First-principles data

Q: What does r²SCAN give for the Σ3 (331̄)/(1 1 13)[11̄0] asymmetric tilt grain boundary in fcc Ir?
A: The shortest Ir-Ir distance is 2.57 Å.